Calculated properties

| Crystal | Space group | Case | Theory | Remark | Result |
|---|---|---|---|---|---|
| free-standing (001) slab of polar orthorhombic (Pca21) Hf0.5Zr0.5O2 with 6 cation layers | - | polarized along c, alternating planes of hafnium and zirconium, ion pairs added at 1 per 26 Å², Cl⁻ on the positive face and H⁺ on the negative face | r2SCAN+rVV10 | not checked against measurements | diagonal component of the surface stress tensor along the 5.04 Å cell edge (tension positive) 0.92 N/m; surface stress f⊥ (perpendicular to the 5.04 Å cell edge, positive for tension) -1.63 N/m; surface shear stress magnitude along the 5.04 Å cell vector 0.94 N/m |
| CH3CH2CHCH2 adsorbed on the Ru(0001) surface | - | - | detailed balance with unit sticking on r2SCAN+rVV10//rev-vdW-DF2 | the same calculation in rev-vdW-DF2 missed its lab check on binding energies | lg(k_des/s⁻¹) at T = 200 °C -2.8; lg(k_des/s⁻¹) at T = 300 °C 0.8; lg(k_des/s⁻¹) at T = 400 °C 3.3 |
| gas-phase dissociative ionization e⁻ + SiCl3(NMe2) → SiCl2(NMe2) + Cl⁺ + 2 e⁻ | - | - | B2GP-PLYP-D3(BJ)//ωB97X-D3(BJ) | not checked against measurements | minimum energy thermochemically required for the reaction at 0 K 17.54 eV |
| tetragonal LaSi2 | I41/amd | jump of one matrix silicon atom into an adjacent vacant silicon site, d = 2.34 Å, Δ(x, y, z) = (0, 0, -0.17) in fractional coordinates | r²SCAN | not checked against measurements | migration barrier 0.64 eV |
| the reaction RhH(CO)4(g) + 4 O3(g) → Rh(s) + 4 CO2(g) + 1/2 H2(g) + 4 O2(g) | - | - | ωB97M(2) with measured sublimation enthalpies | the same calculation in ωB97M-V missed its lab check | reaction enthalpy ΔH at T = 298 K -17.67 eV |
| clean (111) facet of Cu | - | (cyclopentadienyl)tris(dimethylamido)hafnium adsorbed on a full inhibitor layer of 1,3-dimethylimidazol-2-ylidene (bound by IMe → C5H7N2* + ½ H2; 3.4 per nm²), less one molecule per cell,, 1.48 nm² supercell | optB88-vdW//r2SCAN+rVV10 | not checked against measurements | molecular ΔE_ads (negative for binding) -1.12 eV |
| w-AlN | - | P_N defect, charge +3, spin 1/2, about C1 symmetry, nucleus: P with 1 N at 1.78 Å and 4 Al at 2.22 to 2.51 Å, part of the defect and with the most spin | HSE06 | a lower, rearranged state exists | Voronoi atomic spin population ρ 0.527 electrons; spin-up minus spin-down s occupation in the atom's PAW sphere 0.009 electrons; p-orbital spin population in the atom's PAW sphere 0.312 electrons; d contribution to the site's PAW-sphere spin magnetisation 0.009 electrons |
| amorphous indium gallium zinc oxide with an atomic ratio of In:Ga:Zn = 10:1:1 | - | O atom (bonded to 3 In; 2.83 Å from the defect) at interstitial H (charge -1; as a hydroxyl; nearest metals Zn at 2.5 Å, In at 2.6 Å, In at 2.7 Å, In at 3.4 Å and In at 3.6 Å) | r²SCAN | not checked against measurements; a learned potential made the glass; it may ionize in a larger cell; metals trap two of the electrons, and in HSE06 such forms are almost never as stable as charge +1; includes a lasting rearrangement of the glass; without the cell's charged background, about 0.2 eV higher per unit of positive charge; with the core hole its sign may differ | initial-state O 1s core-level binding energy shift relative to the O average in the defect-free film 0.09 eV; initial-state ΔBE(O 1s) vs. the same atom without the defect -0.11 eV |
| bare TiN(100) | - | reaction RuCp2 → C10H9Ru* + H* (by C-H scission, with the H going to the surface's N; RuCp2 = bis(cyclopentadienyl)ruthenium), 1.16 nm² cell | r2SCAN+rVV10 | this method missed its lab check on barriers | ETS − EIS, with the adsorbed state as initial state (IS) 1.00 eV; transition-state energy relative to the separated reactants 0.24 eV |
| reactant complex (RC) of the protolysis RhCl(CO)2(g) + H2O2(g) → Rh(OOH)(CO)2(g) + HCl(g) | - | total electron spin 0 | PW6B95-D3(BJ)//ωB97X-D3(BJ) | not checked against measurements | relative enthalpy ΔH at 298 K (isolated reactants taken as zero) -100.0 kJ mol⁻¹ |
| CrB-type VB | Cmcm | r2SCAN structure, axes c < a < b | r²SCAN | - | average carrier speed at the Fermi level 4.68 ×10⁵ m/s |
| gas-phase dissociative ionization e⁻ + Rh(Me-amd)(CO)2 → Rh(Me-amd)(CO) + CO⁺ + 2 e⁻ | - | Me-amd: N,N'-dimethylacetamidinato | r2SCAN-D4//ωB97X-D3(BJ) | not checked against measurements | minimum energy thermochemically required for the reaction at 0 K 16.31 eV |